Computed values

## the reaction Mo(C6H6)(CO)3* → Mo(cyclo[CCHCHCHCHCH])(CO)3* + H* on Mo(110) precovered with 9.1 CO per nm², 1.75 nm² cell
r2SCAN+rVV10//rev-vdW-DF2 results
remark: the same calculation in rev-vdW-DF2 missed its lab check on clean surfaces' barriers; the barrier may be too high, as the path starts above the reactants' lowest state; any barrier to entering the layer is left out
transition-state energy relative to the gas-phase reactant: -2.39 eV